First-principles data

1. 4-layer MoSe$_{2}$ with AbA CaC BcB CbC stacking, site order: bottom to top, uppercase = anion: rev-vdW-DF2 (remark: not checked against measurements) valence band edge referenced to the upper vacuum level -5.195 eV, conduction band minimum relative to the top vacuum level -4.276 eV